{"formula": "In₃GaN₄", "sg": "P3m1, no. 156", "xc": "r²SCAN", "wavenumber of the lowest-lying optical phonon at the Brillouin zone centre (negative if imaginary) [cm-1]": 67.69}